r²SCAN+rVV10 gives a neutral S monovacancy (site 2 of 2) in Pt2 S2 Te4 Zr1 (space group P3m1) (36-atom supercell) a mean radial displacement of the defect's first coordination shell (positive outward) of 0.052 Å and a maximum change in position of a host atom of 0.394 Å.
DFT-r2SCAN gives a neutral Sc-on-Pd antisite in Sc4PdAu2Ga (space group R-3m) (32-atom cell) a mean radial displacement of the defect's first coordination shell (positive outward) of 0.155 Å and a maximum change in position of a host atom of 0.277 Å.
DFT-PBEsol gives a neutral U-on-Zn antisite in double perovskite Ba2UZnO6 (40-atom supercell) (remark: doubtful: the result may have an error that comes from the set-up or the analysis) a mean radial displacement of the defect's first coordination shell (positive outward) of -0.065 Å.
DFT-r2SCAN gives a neutral Ni-on-Rh antisite (next to 2 Ni and 10 Rh) in Rh3Ni (space group Pmmm) (32-atom cell) a mean radial displacement of the defect's first coordination shell (positive outward) of -0.020 Å and a maximum change in position of a host atom of 0.024 Å.
DFT-r2SCAN predicts that a neutral S monovacancy (next to 3 Cd and 1 Zn) in Cd2 Hg1 S4 Zn1 (space group P1) (32-atom supercell) has a mean radial displacement of the defect's first coordination shell (positive outward) of -0.276 Å and a maximum change in position of a host atom of 0.572 Å.
DFT-r2SCAN predicts that a neutral Ag vacancy in La2YAg (space group C2/m) (32-atom cell) has a mean radial displacement of the defect's first coordination shell (positive outward) of -0.043 Å and a maximum change in position of a host atom of 0.124 Å.
DFT-PBEsol predicts that a neutral Sc-on-Mg antisite in La5 Mg1 Sc2 (space group I4mm) (32-atom supercell) has a mean radial displacement of the defect's first coordination shell (positive outward) of -0.015 Å and a maximum change in position of a host atom of 0.037 Å.
DFT-r2SCAN gives a neutral Ga-on-Al antisite (site 3 of 3) in Al3 Ga2 In3 P8 (space group Pm) (32-atom supercell) a mean radial displacement of the defect's first coordination shell (positive outward) of 0.001 Å and a maximum change in position of a host atom of 0.004 Å.